Q: What does optB86b-vdW give for P replacing S (site 2 of 5) in a sheet of Sn₄ZrS₁₀ (1 in 20) (remark: doubtful)?
A: The E_vac − E_CBM is 6.22 eV.

Task: estimate the HSE06 result for the (010) surface of Cd3ZnSe3Te (space group Cm) (8.6 Å film).
Answer: E_vac − E_CBM 3.78 eV

Task: estimate the HSEsol result for the (010) surface of K2AuAgO4 (space group Amm2) (6.4 Å film).
Answer: E_vac − E_CBM 3.47 eV

Task: estimate the HSE12s result for the (100) face of ZnSr₂NAs (space group P2₁/m) (6.5 Å film).
Answer: E_vac − E_CBM 1.65 eV

Q: What does PBEsol give for the (110) surface of InGaAs2 (space group I-42d) (6.2 Å film)?
A: The E_vac − E_CBM is 4.65 eV.

Task: estimate the HSE06+D3(BJ) result for a sheet of Ga2SeS (space group Pm) (2 layers).
Answer: E_vac − E_CBM 3.55 eV

Q: What does TM give for the (112̄0) face of InCdSbS (space group R3m) (11.0 Å film)?
A: The E_vac − E_CBM is 3.99 eV.

Task: estimate the rVV10 result for an atomically thin sheet of sodium hexachloropalladate (space group R3̄) (3 layers).
Answer: E_vac − E_CBM 6.36 eV

Task: estimate the HSE06 result for the (010) face of RuPSe (space group P2₁/c) (5.9 Å film).
Answer: E_vac − E_CBM 4.55 eV

Task: estimate the PBEsol result for the (100) surface of Rb2AgBiCl6 (space group I4/m) (7.3 Å film).
Answer: E_vac − E_CBM 3.53 eV

Q: What does HSE06 give for an atomically thin sheet of H₃OBr (remark: doubtful)?
A: The E_vac − E_CBM is 2.12 eV.

Q: What does WC give for the (11-20) surface of BaCa2Br6 (space group P-31m) (3.7 Å film)?
A: The E_vac − E_CBM is 2.38 eV.